Simulation summary

| formula | space group | case | method | remark | lowest optical phonon at the zone centre (negative if imaginary) [cm⁻¹] |
|---|---|---|---|---|---|
| ZnScTlSSe3 | P1 | - | SevenNet-l3i5 (machine-learned potential) | - | 53.03 |
| TaPd2Ni | P4/mmm, tetragonal | ε_biax = -3.6% in the (001) plane, all other strains zero | EAM (force field) | doubtful: it relaxed to a cell whose proportions differ from the given one's by over 8% | 105.2 |